With PBE, we obtain for cadmium orthostannate(0 1 0) surface (No. 55) (5.1 Å slab) a CBM depth below vacuum of 4.73 eV. With MS2, we obtain for As2 Ga1 In3 P2(0 1 0) surface (No. 8) (4.2 Å slab) an ionization potential of 5.42 eV. Calculations on Ga substituting for Ge in GeSiS4 (I-4) (1 in 5) with MACE-MPA-0 (machine-learned potential) yield a ΔE_sub of -0.28 eV. Calculations on an atomically thin sheet of 1T-platinum(IV) selenide (2-layer stack) with vdW-DF-C09 yield an ionization potential of 5.13 eV. With optB88-vdW, we obtain for a neutral Sb-on-Ge antisite in a sheet of GeSb2Se2Te2 (28-atom cell) a computed widest DOS gap near the Fermi level EF of 0.692 eV and a computed energy gap between occupied and unoccupied states of 0.000 eV. With LDA, we obtain for neutral v_P in Cd2 I1 P1 (No. 156) (36-atom host supercell) (remark: doubtful) a cell spin magnetic moment of 0.000 Bohr magnetons and a maximum site-projected spin moment of 0.000 Bohr magnetons. Calculations on ordered Sc₀.₅Al₀.₅N(112̄0) surface (No. 156) (8.3 Å slab) with LDA yield a CBM depth below vacuum of 2.18 eV. With PET-MAD-S 1.6 (machine-learned potential), we obtain for ordered AlP₀.₆Sb₀.₄ (No. 8) a volume per atom of 23.8 Å³/atom. With PET-OMat-S (machine-learned potential), we obtain for WSiC2 (P-4m2) (remark: doubtful: the cell and its end members may not have kept one structure) an energy of mixing ΔE_mix (reference states: SiC and WC, both in space group F4̄3m) of 284.8 meV/atom. Calculations on a sheet of WTe2 (under +1% of biaxial strain in its plane) with HSE06 yield a CBM depth below vacuum of 3.47 eV. Calculations on neutral Seᵢ in Mo1 S2 Se2 W1 (No. 156) (24-atom host supercell, chemical potentials taken from the elemental phases) with PBE+D3(BJ) yield an energy of formation of 3.06 eV. Calculations on neutral v_Te in In4 S2 Se1 Te1 (No. 156) (32-atom host supercell, chemical potentials taken from the elemental phases) with PBE+D3(BJ) yield an energy of formation of 1.30 eV.